Simulation summary

Within r²SCAN, orthorhombic Ag3Br2F [Cmc2_1, no. 36] is found to have a NN Ag–F separation of 2.33 Å and a NN Ag–Br separation of 2.74 Å. Within r²SCAN+U, RaVOF4 [Fdd2] is found to have a NN V–O separation of 1.61 Å, a NN V–F separation of 1.90 Å and a NN Ra–F separation of 2.75 Å. Within r²SCAN+rVV10, C17H17ClIN3O [Cc] is found to have a NN C–H separation of 1.08 Å, a dNN(N–N) of 1.32 Å, a NN C–N separation of 1.35 Å, a dNN(C–C) of 1.37 Å, a NN C–O separation of 1.37 Å and a NN C–Cl separation of 1.74 Å. hexagonal La6Al2Ge [P-62m, no. 189] was studied in r²SCAN, where its NN La–Ge separation equals 3.17 Å and its NN La–Al separation equals 3.20 Å. Within r²SCAN+rVV10, tetragonal Sr4AlBi4 [P4_2/nmc, no. 137] is found to have a NN Al–Bi separation of 2.76 Å and a NN Sr–Al separation of 3.31 Å. orthorhombic ordered Hf0.5Zr0.5Sn2 [Amm2, no. 38] was studied in r²SCAN, where its dNN(Sn–Sn) equals 2.95 Å, its NN Hf–Sn separation equals 3.01 Å and its NN Zr–Sn separation equals 3.01 Å. hexagonal Th2IrAs2 [P6_3/mmc, no. 194] was studied in r²SCAN, where its NN Ir–As separation equals 2.48 Å and its NN Th–As separation equals 3.06 Å. Within r²SCAN+rVV10, C5H6IN3O2 [P212121] is found to have a NN H–N separation of 1.01 Å, a NN C–H separation of 1.08 Å, a NN O–N separation of 1.23 Å, a NN C–N separation of 1.32 Å, a dNN(C–C) of 1.37 Å and a NN H–I separation of 2.45 Å. Within r²SCAN+U, monoclinic VO2 [C2/c, no. 15] is found to have a NN V–O separation of 1.74 Å. monoclinic YScBr6 [C2, no. 5] was studied in r²SCAN+rVV10, where its NN Sc–Br separation equals 2.65 Å and its NN Y–Br separation equals 2.78 Å. MnAlGe [Pnma] was studied in r²SCAN, where its NN Mn–Ge separation equals 2.62 Å and its NN Al–Ge separation equals 2.63 Å. monoclinic C10H16Ga2 [P2_1/c, no. 14] was studied in r²SCAN+rVV10, where its NN C–H separation equals 1.09 Å, its dNN(C–C) equals 1.40 Å and its NN Ga–C separation equals 1.95 Å. Within r²SCAN+rVV10, monoclinic Rb3SiTe3 [C2/m, no. 12] is found to have a dNN(Si–Si) of 2.42 Å, a NN Si–Te separation of 2.52 Å and a NN Rb–Te separation of 3.56 Å. orthorhombic LiPbPO4 [Pna2_1, no. 33] was studied in r²SCAN, where its NN P–O separation equals 1.53 Å, its NN Li–O separation equals 1.91 Å and its NN Pb–O separation equals 2.36 Å. Within r²SCAN+rVV10, rhombohedral Y8As3PTe4 [R-3m, no. 166] is found to have a NN Y–P separation of 2.81 Å, a NN Y–As separation of 2.85 Å and a NN Y–Te separation of 3.11 Å. Within r²SCAN+rVV10, orthorhombic Ag(O2)F [Cmcm, no. 63] is found to have a dNN(O–O) of 1.22 Å and a NN Ag–F separation of 2.17 Å.